First-principles data

| compound | symmetry | case | functional | remark | result |
|---|---|---|---|---|---|
| CaRh2Ge2 | I4/mmm | - | rev-vdW-DF2 | - | DOS near EF (about ±0.4 eV) 0.347 states/eV per atom |
| TaW2MoS8 | Cm | - | HSE06+D3(BJ) | - | DOS near EF (about ±0.4 eV) 0.182 states/eV per atom |
| Fe1 Ir2 Ni1 Ta2 Zn2 | P-4m2, tetragonal | - | SG4 | - | DOS near EF (about ±0.4 eV) 0.478 states/eV per atom |
| Bi1 Cu3 Se4 | I-42m, tetragonal | W_Bi, site fraction 1/4 | HSE06 | - | DOS near EF (about ±0.4 eV) 0.201 states/eV per atom |
| Mo12 Pb3 Rh1 | Fm-3, cubic | - | MS-PBEl | - | DOS near EF (about ±0.4 eV) 0.733 states/eV per atom |
| As1 In2 La5 | I4/mcm, tetragonal | - | r²SCAN | - | DOS near EF (about ±0.4 eV) 0.891 states/eV per atom |
| As1 S1 U1 | P4/nmm, tetragonal | neutral V_S, 24-site supercell | PBEsol | - | DOS near EF (about ±0.4 eV) 1.765 states/eV per atom; degree of spin polarisation around EF 66.75 %; total magnetic moment per cell 18.71 μ_B; maximum local spin moment 1.981 μ_B |
| LaCuPdSb2 | P4/nmm | - | r²SCAN+D3(BJ) | - | DOS near EF (about ±0.4 eV) 0.394 states/eV per atom |
| Ga1 Pt1 Si1 | F-43m, cubic | - | PBEsol | - | DOS near EF (about ±0.4 eV) 0.320 states/eV per atom |
| As4 Fe1 La2 Pd3 | C222, orthorhombic | - | PBEsol | not the ground state | DOS near EF (about ±0.4 eV) 0.561 states/eV per atom; degree of spin polarisation around EF -29.10 %; maximum local spin moment 2.077 μ_B |
| Sc8As2Se5S | Immm | - | r²SCAN | - | DOS near EF (about ±0.4 eV) 0.516 states/eV per atom; enthalpy of mixing ΔH_mix from the Cmmm end members Sc4AsSe3 and Sc4AsS3 11.88 meV atom⁻¹ |
| Ca1 Ge1 Ir2 Ti1 | I-4m2, tetragonal | neutral V_Ir, 25-site supercell | HSE06 | - | DOS near EF (about ±0.4 eV) 0.511 states/eV per atom |
| Al1 Si2 Ta5 | Fmmm, orthorhombic | - | BLYP | - | DOS near EF (about ±0.4 eV) 0.307 states/eV per atom |
| Co4 Cu3 Ni3 | P3m1, trigonal | - | v2-sregTM | - | DOS near EF (about ±0.4 eV) 0.879 states/eV per atom; degree of spin polarisation around EF -62.82 %; maximum local spin moment 1.760 μ_B |
| Sr3Ga3Al2 | P21/m | neutral Sr interstitial, 32-atom cell | HSE06 | - | DOS near EF (about ±0.4 eV) 0.256 states/eV per atom |
| C3 N1 Y8 | R-3m, rhombohedral | neutral N_C, 24-site supercell | HSE06 | - | DOS near EF (about ±0.4 eV) 0.491 states/eV per atom |
| Ca3 Cu2 | P4/mbm, tetragonal | - | HISS | - | DOS near EF (about ±0.4 eV) 0.546 states/eV per atom |
| Sc4C2F3 | - | N substituting for C in a sheet, 1 in 8 | PBEsol | - | DOS near EF (about ±0.4 eV) 0.298 states/eV per atom |
| Al1 Cu2 Ga1 Sc4 | R-3m, rhombohedral | - | r²SCAN | - | DOS near EF (about ±0.4 eV) 0.631 states/eV per atom |
| Al8 Mn5 | R3m, rhombohedral | Zn_Al (next to 8 Al and 3 Mn), site fraction 1/16 | WC | - | DOS near EF (about ±0.4 eV) 0.662 states/eV per atom; degree of spin polarisation around EF -14.80 %; total magnetic moment per cell 3.789 μ_B; maximum local spin moment 1.579 μ_B |
| Au1 Ca1 Sn1 Y1 | F-43m, cubic | - | WC | - | DOS near EF (about ±0.4 eV) 0.426 states/eV per atom |
| Ca1 Ge2 Mg1 Ni1 | I-4m2, tetragonal | Sc_Ca, site fraction 1/5 | r²SCAN | - | DOS near EF (about ±0.4 eV) 0.371 states/eV per atom |
| C3 N1 S4 Y8 | R-3m, rhombohedral | - | r²SCAN+D3(BJ) | - | DOS near EF (about ±0.4 eV) 0.141 states/eV per atom |
| Al1 Ge1 Sr1 Zn2 | C2, monoclinic | - | vdW-DF-cx | - | DOS near EF (about ±0.4 eV) 0.226 states/eV per atom |